An In atom (bonded to 4 O; to 5 O without the defect; 2.76 Å from the defect) at an O vacancy holding one H (charge +1; as H on metal; the missing O was bonded to 3 In and 1 Zn; nearest metals Zn at 2.1 Å, In at 2.1 Å, In at 2.6 Å, In at 2.8 Å and Ga at 3.0 Å) in a-InGaZnO4 was studied in r2SCAN meta-GGA (remark: such values missed their lab check, which had only other elements; a learned potential made the glass; the structure isn't a minimum in HSE06), where its indium-115 quadrupolar coupling C_Q equals -284 MHz and its η (EFG) equals 0.47.